zinc-blende BP (110) surface [F-43m], 20.8 Å thick film; AM05; CBM depth below vacuum: 5.08 eV
GaAl5SbAs5 [Pm]; DFT (PBE) (remark: doubtful: it includes the strain energy of another functional's geometry); excess enthalpy over a mechanical mixture of Pm GaAl5Sb6 and Pm GaAl5As6: 17.10 meV atom⁻¹
MoIr [P-6m2]; MACE-MPA-0 (machine-learned potential); ΔE_f: -0.20 eV/atom
Sr2HfSnO6 [I4/m], (100) surface, 8.5 Å film; DFT (PBEsol); VBM depth below vacuum: 6.03 eV
Rh3Al (0001) surface [P63/mmc], 6.5 Å thick film; r2SCAN meta-GGA; surface formation energy: 2.00 J/m^2
HfZrTi2N2 [Cmmm], (100) surface, 10.4 Å film; r2SCAN meta-GGA; average DOS within approximately ±0.2 eV of the Fermi level: 0.570 states/eV per atom
Nb6BiSb [Pm-3]; PET-OMat-S (machine-learned potential); ΔE_f: -0.10 eV/atom
LaRhGe3 [I4mm]; DFT (PBEsol); average DOS within approximately ±0.2 eV of the Fermi level: 0.330 states/eV per atom
B1 LiCl (001) surface, 15.4 Å thick film; DFT (PBE); CBM depth below vacuum: 1.22 eV
ordered SnS1.5Se0.5 [Pmc21]; PBE0@PBE; calculated band gap E_g: 2.10 eV
Janus SnSSe [P3m1], 2D form, 1L nanosheet; PBE0@PBE (remark: doubtful); CBM depth below vacuum: 4.52 eV
MnP-type NiSi (001) surface, 5.6 Å thick film; DFT (PBE); nearest-neighbor distance averaged over all atoms: 2.255 angstrom; slab thickness between the outermost nuclei: 4.170 angstrom; shortest interatomic contact: 2.239 angstrom
PtNi2 (010) surface [P21/m], 6.7 Å thick film; DFT (PBEsol); average DOS within approximately ±0.2 eV of the Fermi level: 1.716 states/eV per atom; spin polarization near the Fermi level: -70.07 %; max. atomic spin moment m_s: 0.867 μ_B
ordered TaNSe0.5S0.5 [P4mm]; DFT (PBEsol); average DOS within approximately ±0.4 eV of the Fermi level: 0.084 states/eV per atom; VRH shear modulus G: 62.62 GPa; E_Hill: 170.9 GPa; excess enthalpy over a mechanical mixture of P4/nmm TaNS and P4/nmm TaNSe: 9.377 meV atom⁻¹; Hill-averaged Poisson ratio: 0.364; longitudinal sound speed in the polycrystalline material: 5.270 km/s
monoclinic HfO2 (001) surface, 5.2 Å thick film; DFT (PBE); VBM depth below vacuum: 7.08 eV
InGa2PAs2 (100) surface [Imm2], 6.1 Å thick film; r2SCAN meta-GGA; CBM depth below vacuum: 4.65 eV
PbF2 (111) surface [Fm-3m], 17.0 Å thick film; PET-OMat-S (machine-learned potential); surface formation energy: 0.21 J/m^2
ordered MgS0.5Se0.25Te0.25 [Cmmm], neutral sulfur vacancy, 32-atom simulation cell; DFT (PBEsol); average outward relaxation of the first-neighbor shell around the defect: 0.079 angstrom; maximum host-atom displacement: 0.152 angstrom
InTe [P63/mmc]; PET-OMAD-S (machine-learned potential) (remark: doubtful: it includes the strain energy of another functional's geometry); ΔE_f: -0.28 eV/atom [experiment: InTe (I4/mcm): formation enthalpy -17.2 kcal/mol, or -0.373 eV/atom (298 K)]
HfCoNiSi2 (100) surface [I-4m2], 3.7 Å thick film; DFT-LDA; average DOS within approximately ±0.2 eV of the Fermi level: 0.616 states/eV per atom
Ti2VC3 [Immm], (001) surface, 9.0 Å film; DFT (PBEsol); nearest-neighbor distance averaged over all atoms: 2.046 angstrom; slab thickness between the outermost nuclei: 7.345 angstrom; shortest interatomic contact: 2.002 angstrom
FeAu7 [I4/mmm], Cu substituting for Fe, 1 in 4; PET-OMat-S (machine-learned potential) (remark: doubtful); substitution energy: -0.85 eV
TaMoS4 [P-6m2], chlorine substitutional on sulfur (next to 3 Mo), 25% Cl-doped; DFT-LDA; average DOS within approximately ±0.4 eV of the Fermi level: 0.679 states/eV per atom
ordered Mg0.5Zn0.5Si0.5Ge0.5O3 [R3]; rigid-ion Morse (force field); elastic constant C44: 63.47 GPa; largest normal-mode wavenumber at the simulation cell's Brillouin-zone center: 893.4 cm-1; excess enthalpy over a mechanical mixture of R3 MgZnGe2O6 and R3 MgZnSi2O6: 9.067 meV atom⁻¹; Hill-averaged Poisson ratio: 0.304; longitudinal sound speed in the polycrystalline material: 7.976 km/s; aggregate shear-wave velocity V_S: 4.232 km/s